Calculated properties

r²SCAN run on TaCuGe2 in P4/nmm finished: n(Ge 4p) per atom summed over filled states = 2.9, barycentre of the filled part of the Ge 4p band referenced to the Fermi energy = -4.45 eV
r²SCAN run on BaAg3Sn in I4mm finished: n(Ba 5p) per atom summed over filled states = 6.0, barycentre of the filled part of the Ba 5p band referenced to the Fermi energy = -13.90 eV, n(Ag 4d) per atom summed over filled states = 9.9, barycentre of the filled part of the Ag 4d band referenced to the Fermi energy = -4.80 eV, n(Sn 5s) per atom summed over filled states = 1.6, barycentre of the filled part of the Sn 5s band referenced to the Fermi energy = -7.37 eV
r²SCAN run on CaPd2Al4 in P4_2/mnm finished: n(Pd 4d) per atom summed over filled states = 9.4, barycentre of the filled part of the Pd 4d band referenced to the Fermi energy = -4.17 eV, n(Al 3p) per atom summed over filled states = 2.3, barycentre of the filled part of the Al 3p band referenced to the Fermi energy = -3.79 eV
r²SCAN run on Sr2Pt4AgIn3 in P-4m2 finished: n(Pt 5d) per atom summed over filled states = 9.2, barycentre of the filled part of the Pt 5d band referenced to the Fermi energy = -2.97 eV, n(Ag 4d) per atom summed over filled states = 9.8, barycentre of the filled part of the Ag 4d band referenced to the Fermi energy = -4.78 eV, n(In 5s) per atom summed over filled states = 1.4, barycentre of the filled part of the In 5s band referenced to the Fermi energy = -5.86 eV
r²SCAN run on Ba4CaB3N6 in Im-3m finished: n(Ba 5p) per atom summed over filled states = 5.7, barycentre of the filled part of the Ba 5p band referenced to the Fermi energy = -14.70 eV, n(B 2p) per atom summed over filled states = 1.5, barycentre of the filled part of the B 2p band referenced to the Fermi energy = -5.91 eV, n(N 2p) per atom summed over filled states = 4.4, barycentre of the filled part of the N 2p band referenced to the Fermi energy = -5.30 eV
r2SCAN+rVV10 run on (N2H6)(H2PO4)2 in P2_1/c finished: n(O 2p) per atom summed over filled states = 5.0, O 2p-band center vs. VBM (occupied states) = -2.50 eV
r2SCAN+rVV10 run on C15H10BrClO2S in P-1 finished: n(C 2p) per atom summed over filled states = 2.7, C 2p-band center vs. VBM (occupied states) = -4.82 eV, n(H 1s) per atom summed over filled states = 0.7, H 1s-band center vs. VBM (occupied states) = -5.66 eV, n(O 2p) per atom summed over filled states = 4.5, O 2p-band center vs. VBM (occupied states) = -3.96 eV
r²SCAN run on BaAgAuZn2 in Imm2 finished: n(Ba 5p) per atom summed over filled states = 6.0, barycentre of the filled part of the Ba 5p band referenced to the Fermi energy = -13.75 eV, n(Ag 4d) per atom summed over filled states = 9.9, barycentre of the filled part of the Ag 4d band referenced to the Fermi energy = -4.94 eV, n(Au 5d) per atom summed over filled states = 9.8, barycentre of the filled part of the Au 5d band referenced to the Fermi energy = -4.62 eV
r²SCAN run on strontium gallium tantalate (Sr2GaTaO6) in Fm-3m finished: n(Ga 4s) per atom summed over filled states = 0.5, Ga 4s-band center vs. VBM (occupied states) = -6.33 eV, n(Ga 4p) per atom summed over filled states = 0.7, Ga 4p-band center vs. VBM (occupied states) = -4.06 eV, n(Ta 5d) per atom summed over filled states = 2.4, Ta 5d-band center vs. VBM (occupied states) = -3.69 eV
r²SCAN run on V in Fd-3m finished: n(V 3d) per atom summed over filled states = 4.0, barycentre of the filled part of the V 3d band referenced to the Fermi energy = -1.14 eV
r²SCAN run on Zr2Ir6B in P4/mmm finished: n(Zr 4d) per atom summed over filled states = 2.9, barycentre of the filled part of the Zr 4d band referenced to the Fermi energy = -3.56 eV, n(Ir 5d) per atom summed over filled states = 7.9, barycentre of the filled part of the Ir 5d band referenced to the Fermi energy = -3.51 eV, n(B 2p) per atom summed over filled states = 2.6, barycentre of the filled part of the B 2p band referenced to the Fermi energy = -6.21 eV
r2SCAN+rVV10 run on zinc diacetate dihydrate (C4H10O6Zn) in C2/c finished: n(O 2p) per atom summed over filled states = 4.9, O 2p-band center vs. VBM (occupied states) = -3.27 eV